Calculated properties

With DFT-HSE06, we obtain for the lithium chromium oxide Li3CrO4 (#19) a high-frequency dielectric constant of 3.06, a refractive index of 1.75, a Δn of 0.042, an electronic zero-frequency reflectivity R(0) of 0.074 and a clamped-ion polarisability of 8.28 Å³ per formula unit.
Calculations on the magnesium manganese oxide MgMnO2 (#166) with r²SCAN+U and HSE06 yield a high-frequency dielectric constant of 3.72, an ionic dielectric constant of 11.3, a refractive index of 1.93, a Δn of 0.015, an electronic zero-frequency reflectivity R(0) of 0.101 and a clamped-ion polarisability of 4.61 Å³ per formula unit.
Calculations on the chromium tungsten oxide CrWO4 (#65) with DFT-HSE06 yield a high-frequency dielectric constant of 5.94, a refractive index of 2.44, a Δn of 0.117, an electronic zero-frequency reflectivity R(0) of 0.175 and a clamped-ion polarisability of 9.53 Å³ per formula unit.
Calculations on the gallium aluminum oxide Ga3AlO6 (#148) with DFT-HSE06 yield a high-frequency dielectric constant of 3.63, a refractive index of 1.91, a Δn of 0.024, an electronic zero-frequency reflectivity R(0) of 0.097 and a clamped-ion polarisability of 10.4 Å³ per formula unit.
With r²SCAN and HSE06, we obtain for Ag2CuP4O12 (#15) a high-frequency dielectric constant of 2.79, an ionic dielectric constant of 5.05, a refractive index of 1.67, a Δn of 0.021, an electronic zero-frequency reflectivity R(0) of 0.063 and a clamped-ion polarisability of 21.7 Å³ per formula unit.
With DFT-HSE06, we obtain for AgBi2Se3F (#11) a high-frequency dielectric constant of 13.1, a refractive index of 3.61, a Δn of 0.791, an electronic zero-frequency reflectivity R(0) of 0.321 and a clamped-ion polarisability of 33.1 Å³ per formula unit.
Calculations on LaCrSbO6 (Cc) with r²SCAN+U and HSE06 yield a high-frequency dielectric constant of 4.19, an ionic dielectric constant of 13.8, a refractive index of 2.05, a Δn of 0.168, an electronic zero-frequency reflectivity R(0) of 0.118 and a clamped-ion polarisability of 14.8 Å³ per formula unit.
With r²SCAN+U and HSE06, we obtain for the barium yttrium chromium oxide Ba2YCr3O7 (#47) a high-frequency dielectric constant of 5.66, an ionic dielectric constant of 13.4, a refractive index of 2.38, a Δn of 0.383, an electronic zero-frequency reflectivity R(0) of 0.166 and a clamped-ion polarisability of 25.4 Å³ per formula unit.
Calculations on CdAsP (#24) with DFT-HSE06 yield a high-frequency dielectric constant of 10.3, a refractive index of 3.21, a Δn of 0.404, an electronic zero-frequency reflectivity R(0) of 0.276 and a clamped-ion polarisability of 12.9 Å³ per formula unit.
Calculations on In(SeO4)F (#12) with DFT-r2SCAN (remark: has imaginary modes) yield a high-frequency dielectric constant of 2.78, a refractive index of 1.67, a Δn of 0.066, an electronic zero-frequency reflectivity R(0) of 0.063, a clamped-ion polarisability of 9.33 Å³ per formula unit and a maximum polar-mode LO frequency ω_LO of 986 1/cm.
Calculations on GeNb2O6 (#146) with DFT-r2SCAN yield a high-frequency dielectric constant of 5.21, an ionic dielectric constant of 36.5, a refractive index of 2.28, a Δn of 0.037, an electronic zero-frequency reflectivity R(0) of 0.153 and a clamped-ion polarisability of 17.1 Å³ per formula unit.
Calculations on the strontium yttrium tantalum oxide Sr2YTaO6 (#87) with DFT-r2SCAN (remark: has imaginary modes) yield a high-frequency dielectric constant of 4.05, a refractive index of 2.01, a Δn of 0.029, an electronic zero-frequency reflectivity R(0) of 0.113, a clamped-ion polarisability of 17.0 Å³ per formula unit and a maximum polar-mode LO frequency ω_LO of 741 1/cm.
Calculations on Ca2AlTiSi2O9F (#1) with DFT-HSE06 yield a high-frequency dielectric constant of 3.10, a refractive index of 1.76, a Δn of 0.074, an electronic zero-frequency reflectivity R(0) of 0.076 and a clamped-ion polarisability of 17.6 Å³ per formula unit.
With DFT-HSE06, we obtain for the silver zirconium fluoride Ag3ZrF7 (#8) a high-frequency dielectric constant of 2.71, a refractive index of 1.65, a Δn of 0.026, an electronic zero-frequency reflectivity R(0) of 0.060 and a clamped-ion polarisability of 13.9 Å³ per formula unit.
With DFT-HSE06, we obtain for the mercury beryllium sulfide HgBeS2 (#122) a high-frequency dielectric constant of 6.28, a refractive index of 2.51, a Δn of 0.127, an electronic zero-frequency reflectivity R(0) of 0.185 and a clamped-ion polarisability of 11.7 Å³ per formula unit.
Calculations on the strontium tantalum oxide Sr3Ta2O8 (#15) with DFT-r2SCAN yield a high-frequency dielectric constant of 3.51, an ionic dielectric constant of 7.04, a refractive index of 1.87, a Δn of 0.051, an electronic zero-frequency reflectivity R(0) of 0.093 and a clamped-ion polarisability of 21.6 Å³ per formula unit.
Calculations on CdZn3O4 (P3m1) with DFT-HSE06 yield a high-frequency dielectric constant of 4.07, a refractive index of 2.02, a Δn of 0.054, an electronic zero-frequency reflectivity R(0) of 0.114 and a clamped-ion polarisability of 12.4 Å³ per formula unit.
Calculations on the tungsten molybdenum oxide WMoO6 (#38) with DFT-HSE06 yield a high-frequency dielectric constant of 4.70, a refractive index of 2.17, a Δn of 0.360, an electronic zero-frequency reflectivity R(0) of 0.136 and a clamped-ion polarisability of 14.9 Å³ per formula unit.
With r²SCAN and r²SCAN+rVV10, we obtain for AgPb2Br5 (C2/c) a high-frequency dielectric constant of 5.63, an ionic dielectric constant of 34.6, a refractive index of 2.37, a Δn of 0.095, an electronic zero-frequency reflectivity R(0) of 0.166 and a clamped-ion polarisability of 33.5 Å³ per formula unit.
With DFT-HSE06, we obtain for CaVSi4O11 (Pna21) a high-frequency dielectric constant of 2.29, a refractive index of 1.51, a Δn of 0.018, an electronic zero-frequency reflectivity R(0) of 0.042 and a clamped-ion polarisability of 18.7 Å³ per formula unit.
With DFT-r2SCAN, we obtain for the lithium hafnium oxide Li2HfO3 (#15) a high-frequency dielectric constant of 3.72, an ionic dielectric constant of 24.8, a refractive index of 1.93, a Δn of 0.127, an electronic zero-frequency reflectivity R(0) of 0.100 and a clamped-ion polarisability of 6.76 Å³ per formula unit.
Calculations on MoTeSe (#160) with r²SCAN and r²SCAN+rVV10 yield a high-frequency dielectric constant of 14.6, an ionic dielectric constant of 0.83, a refractive index of 3.82, a Δn of 1.442, an electronic zero-frequency reflectivity R(0) of 0.343 and a clamped-ion polarisability of 13.5 Å³ per formula unit.
Calculations on Ni3(AsO4)2 (#64) with r²SCAN+U and HSE06 yield a high-frequency dielectric constant of 3.82, an ionic dielectric constant of 4.17, a refractive index of 1.95, a Δn of 0.019, an electronic zero-frequency reflectivity R(0) of 0.104 and a clamped-ion polarisability of 15.8 Å³ per formula unit.
With r²SCAN+rVV10 and HSE06, we obtain for the copper tantalum fluoride CuTa2F12 (#2) a high-frequency dielectric constant of 2.27, an ionic dielectric constant of 3.29, a refractive index of 1.51, a Δn of 0.022, an electronic zero-frequency reflectivity R(0) of 0.041 and a clamped-ion polarisability of 13.9 Å³ per formula unit.
Calculations on SrAg2SiSe4 (#23) with r²SCAN and r²SCAN+rVV10 yield a high-frequency dielectric constant of 6.83, an ionic dielectric constant of 5.92, a refractive index of 2.61, a Δn of 0.282, an electronic zero-frequency reflectivity R(0) of 0.199 and a clamped-ion polarisability of 31.0 Å³ per formula unit.
Calculations on zircon-type PrCrO4 with DFT-HSE06 yield a high-frequency dielectric constant of 3.91, a refractive index of 1.98, a Δn of 0.186, an electronic zero-frequency reflectivity R(0) of 0.108 and a clamped-ion polarisability of 10.3 Å³ per formula unit.
With DFT-r2SCAN, we obtain for the gallium tantalum oxide GaTaO4 (#65) a high-frequency dielectric constant of 4.68, an ionic dielectric constant of 38.8, a refractive index of 2.16, a Δn of 0.295, an electronic zero-frequency reflectivity R(0) of 0.135 and a clamped-ion polarisability of 8.58 Å³ per formula unit.
Calculations on the barium titanium oxide BaTi8O16 (#2) with r²SCAN+U and HSE06 yield a high-frequency dielectric constant of 5.48, an ionic dielectric constant of 35.7, a refractive index of 2.34, a Δn of 0.589, an electronic zero-frequency reflectivity R(0) of 0.161 and a clamped-ion polarisability of 43.9 Å³ per formula unit.
With DFT-HSE06, we obtain for Sr5NbN5 (Pbcm) a high-frequency dielectric constant of 5.18, a refractive index of 2.28, a Δn of 0.036, an electronic zero-frequency reflectivity R(0) of 0.152 and a clamped-ion polarisability of 29.3 Å³ per formula unit.
Calculations on LuRhO3 perovskite with DFT-HSE06 yield a high-frequency dielectric constant of 6.14, a refractive index of 2.48, a Δn of 0.093, an electronic zero-frequency reflectivity R(0) of 0.181 and a clamped-ion polarisability of 8.34 Å³ per formula unit.
Calculations on Y3VO5(OH)3 (#11) with DFT-HSE06 yield a high-frequency dielectric constant of 3.59, a refractive index of 1.90, a Δn of 0.027, an electronic zero-frequency reflectivity R(0) of 0.096 and a clamped-ion polarisability of 18.0 Å³ per formula unit.
With DFT-HSE06, we obtain for the calcium manganese selenide Ca5MnSe6 (#12) a high-frequency dielectric constant of 5.37, a refractive index of 2.32, a Δn of 0.002, an electronic zero-frequency reflectivity R(0) of 0.158 and a clamped-ion polarisability of 42.1 Å³ per formula unit.